Crystal  System  Theory  Remark  Oxygen-17 quadrupolar coupling C_Q [MHz]
low-density amorphous structure of InGaZnO₄ at 5.24 grams per cubic centimetre  O atom (bonded to 2 Ga and 1 Zn; to 2 Ga and 2 Zn without the defect; 2.90 Å from the defect) at an O vacancy (charge +2; the missing O was bonded to 2 Ga and 1 Zn; nearest metals Ga at 2.3 Å, Ga at 2.8 Å, Zn at 3.4 Å and In at 4.0 Å)  HSE06 on r²SCAN geometries  such values missed their lab check; a learned potential made the glass  -4.92